When CsBiO<sub>2</sub> [C2/c, #15] is calculated with r2SCAN, the hole self-trapping energy is 0.33 eV and the separation between the STH level and the top of the valence band is 0.86 eV.

When TlMgCl<sub>3</sub> [Pnma, #62] is calculated with r2SCAN+rVV10, the hole self-trapping energy is 0.72 eV, the separation between the STH level and the top of the valence band is 1.84 eV and the hole polaron migration barrier is 0.21 eV.

When CsNbF<sub>6</sub> [R-3, #148] is calculated with r2SCAN, the hole self-trapping energy is 2.14 eV and the separation between the STH level and the top of the valence band is 4.91 eV.

We ran r2SCAN+rVV10 on K<sub>2</sub>HfTeO<sub>6</sub> [Fm-3m, #225] and found that its hole self-trapping energy is 0.33 eV and its separation between the STH level and the top of the valence band is 1.22 eV.

We ran r2SCAN on Mg<sub>2</sub>ScAlO<sub>5</sub> [R3m, #160] and found that its hole self-trapping energy is 0.65 eV and its separation between the STH level and the top of the valence band is 1.87 eV.

We ran r2SCAN+rVV10 on Y2O2BrCl [P4mm] and found that its hole self-trapping energy is 0.40 eV and its separation between the STH level and the top of the valence band is 1.24 eV.

When Na<sub>4</sub>O(SO<sub>4</sub>) [I-4, #82] is calculated with r2SCAN, the hole self-trapping energy is 0.70 eV and the separation between the STH level and the top of the valence band is 1.58 eV.

When rhombohedral KIO3 [R3m] is calculated with r2SCAN, the hole self-trapping energy is 0.09 eV and the separation between the STH level and the top of the valence band is 0.83 eV.